Computed values

Crystal, Case, Method, Remark, Result
"freestanding HfO₂ membrane with (101) faces and 8 cation layers, derived from the polar oIII polymorph (Pca2_1)", "polar axis c, with 1 × (O replaced by N on the positive face and O replaced by F on the negative face) per 36 Å² cell", one-shot HSE06 on r2SCAN+rVV10 orbitals and geometries, not checked against measurements; the k-mesh can miss a band edge, IP of the P+ surface 7.11 eV; ionization potential (IP) of the negative polar face 7.84 eV; electron affinity (positive polarization face) 2.05 eV; electron affinity of the negative polar surface 2.78 eV; calculated E_gap (counting any surface states) 5.06 eV
"freestanding Hf₀.₅Zr₀.₅O₂ membrane with (001) faces and 6 cation layers, derived from the polar oIII polymorph (Pca2_1)", "polar axis c, Hf and Zr in alternate planes, with 1 HCl taken up on each face per 26 Å² cell, faces named by its polarization as cut", one-shot HSE06 on r2SCAN+rVV10 orbitals and geometries, "not checked against measurements; the film left that phase as it relaxed, and what it became depends on the search; sensitive to the arrangement of H; the k-mesh can miss a band edge", IP of the P+ surface 9.05 eV; ionization potential (IP) of the negative polar face 9.04 eV; electron affinity (positive polarization face) 3.84 eV; electron affinity of the negative polar surface 3.84 eV; calculated E_gap (counting any surface states) 5.21 eV
a free-standing (112) film of 8 cation layers cut from tetragonal (P42/nmc) ZrO2, "indexed on a 3.6 × 3.6 × 5.2 Å cell, at +3% biaxial strain, bare", HSE06 on r2SCAN+rVV10 geometries, this method missed its lab check; it may have no barrier to the lower form; only metastable; the k-mesh can miss a band edge, ionization energy from the bulk VBM averaged over both surfaces 6.74 eV
freestanding (101)-oriented tetragonal Hf₀.₅Zr₀.₅O₂ (P42/nmc) thin film with a thickness of 6 cation layers, "indexed on a 3.6 × 3.6 × 5.2 Å cell, Hf and Zr in alternate planes, bare, doped with 1 Ge for Hf per 45 Å² cell, dopants in the middle layers", r2SCAN+rVV10, not checked against measurements; the k-mesh can miss a band edge, ionisation energy on the higher-vacuum-level side 7.17 eV; IP (surface with the lower vacuum level) 7.12 eV; electron affinity (EA) at the higher-vacuum-level face 3.04 eV; E_vac − E_CBM on the side where the vacuum level is lower 2.99 eV; calculated E_gap (counting any surface states) 4.13 eV
"substrate-free cubic CeO₂ film (Fm-3m fluorite phase, (100) orientation, 6 cation layers)", with 1 NH3 taken up on each face per 29 Å² cell, r2SCAN+rVV10, not checked against measurements; sensitive to the arrangement of H; the k-mesh can miss a band edge, "IP (average of both sides) 5.75 eV; depth of the conduction band minimum below the vacuum level, averaged over both faces 4.16 eV; calculated E_gap (counting any surface states) 1.59 eV"
"freestanding HfO₂ membrane with (001) faces and 6 cation layers, derived from the polar oIII polymorph (Pca2_1)", "polar axis c, 1×2 cell, with 2 × (OH⁻ added on the positive face and H⁺ added on the negative face), doped with 1 Be for Hf and 1 O vacancy per 52 Å² cell, dopants in the outermost cation layer at the polarization's positive face", r2SCAN+rVV10, not checked against measurements; includes a lasting rearrangement of the host; sensitive to the arrangement of H; the k-mesh can miss a band edge, IP of the P+ surface 6.86 eV; ionization potential (IP) of the negative polar face 5.56 eV; electron affinity (positive polarization face) 2.94 eV; electron affinity of the negative polar surface 1.64 eV; calculated E_gap (counting any surface states) 3.92 eV
free-standing (11-20)-cut membrane of corundum-structured Al₂O₃ (R-3c) comprising 6 cationic layers, "indexed on a 4.8 × 4.8 × 13.0 Å cell, with 1 × (O replaced by 2 F) on each face per 36 Å² cell", r2SCAN+rVV10, the same calculation in HSE06 missed its lab check; the k-mesh can miss a band edge, ionization energy from the bulk VBM averaged over both surfaces 8.60 eV
"freestanding Hf₀.₅Zr₀.₅O₂ membrane with (001) faces and 6 cation layers, derived from the polar oIII polymorph (Pca2_1)", "polar axis c, Hf and Zr in alternate planes, 1×2 cell, with 2 × (OH⁻ added on the positive face and H⁺ added on the negative face), doped with 1 Sr for Hf and 1 O vacancy per 53 Å² cell, dopants in the outermost cation layer at the polarization's positive face", one-shot HSE06 on r2SCAN+rVV10 orbitals and geometries, not checked against measurements; includes a lasting rearrangement of the host; sensitive to the arrangement of H; the k-mesh can miss a band edge, IP of the P+ surface 7.82 eV; ionization potential (IP) of the negative polar face 6.29 eV; electron affinity (positive polarization face) 2.84 eV; electron affinity of the negative polar surface 1.32 eV; calculated E_gap (counting any surface states) 4.98 eV